{"formula": "Ag6 Pt1(0001) slab", "sg": "R-3m", "xc": "r2SCAN meta-GGA", "surface energy [J m⁻²]": 1.06}
{"formula": "Pd2SnSb", "sg": "P-6m2", "case": "(10-11) surface", "xc": "r2SCAN meta-GGA", "surface energy [J m⁻²]": 0.94}
{"formula": "Co2 Ge2 Ni1(013) slab", "sg": "Pmma", "xc": "r2SCAN meta-GGA", "surface energy [J m⁻²]": 1.65}
{"formula": "Sn3 Zr5(10-12) slab", "sg": "P63/mcm", "xc": "r2SCAN+rVV10", "surface energy [J m⁻²]": 1.77}
{"formula": "Ru2 Sc1(21-30) slab", "sg": "P63/mmc", "xc": "r2SCAN+rVV10", "surface energy [J m⁻²]": 2.69}
{"formula": "Mg1 N6 Sc5(131) slab", "sg": "C2/m", "xc": "r2SCAN meta-GGA", "surface energy [J m⁻²]": 1.31}
{"formula": "Hg3 S2 Te1(132) slab", "sg": "Imm2", "xc": "r2SCAN+rVV10", "surface energy [J m⁻²]": 0.30}
{"formula": "Al2 Ca1 O4(101) slab", "sg": "P21/m", "xc": "r2SCAN meta-GGA", "surface energy [J m⁻²]": 1.22}
{"formula": "Hf1 Pt1 Zn2(111) slab", "sg": "Fm-3m", "xc": "r2SCAN meta-GGA", "remark": "perhaps lowered by a distortion", "surface energy [J m⁻²]": 1.37}
{"formula": "Al1 Ca7 O48 Ru16(021) slab", "sg": "Cm", "xc": "r2SCAN meta-GGA", "surface energy [J m⁻²]": 0.88}
{"formula": "RhIr2", "sg": "Immm", "case": "(110) surface", "xc": "r2SCAN meta-GGA", "surface energy [J m⁻²]": 2.46}
{"formula": "MgZnSi2P4", "sg": "I-4", "case": "(103) surface", "xc": "r2SCAN meta-GGA", "remark": "may be polar", "surface energy [J m⁻²]": 1.04}
{"formula": "C6 N4(001) slab", "sg": "P21/c", "xc": "r2SCAN+rVV10", "surface energy [J m⁻²]": 0.13}
{"formula": "C2 Se1 U2(101) slab", "sg": "C2/c", "xc": "r2SCAN+rVV10", "surface energy [J m⁻²]": 1.14}
{"formula": "Ca4 In2 N1(100) slab", "sg": "I41/amd", "xc": "r2SCAN meta-GGA", "surface energy [J m⁻²]": 0.80}
{"formula": "Nb2B3", "sg": "Cmcm", "case": "(170) surface", "xc": "r2SCAN meta-GGA", "surface energy [J m⁻²]": 2.66}
{"formula": "BiInO2", "sg": "P63/mmc", "case": "(20-21) surface", "xc": "r2SCAN+rVV10", "surface energy [J m⁻²]": 1.02}
{"formula": "Al1 Co8 Zr3(11-26) slab", "sg": "R3m", "xc": "r2SCAN meta-GGA", "surface energy [J m⁻²]": 2.32}
{"formula": "tetragonal Na2ZnSnS4(100) slab", "xc": "r2SCAN meta-GGA", "surface energy [J m⁻²]": 0.42}
{"formula": "Al1 Ga1 P2(102) slab", "sg": "I-42d", "xc": "r2SCAN meta-GGA", "surface energy [J m⁻²]": 0.98}
{"formula": "Fe3 Ga1 Si2(30-31) slab", "sg": "P6/mmm", "xc": "r2SCAN meta-GGA", "surface energy [J m⁻²]": 1.97}
{"formula": "F4 Te1(102) slab", "sg": "P212121", "xc": "r2SCAN+rVV10", "surface energy [J m⁻²]": 0.25}
{"formula": "Sb4Te5S", "sg": "Cm", "case": "(100) surface", "xc": "r2SCAN+rVV10", "surface energy [J m⁻²]": 0.16}
{"formula": "Ge2 Ir1 Y1(105) slab", "sg": "Immm", "xc": "r2SCAN meta-GGA", "surface energy [J m⁻²]": 1.22}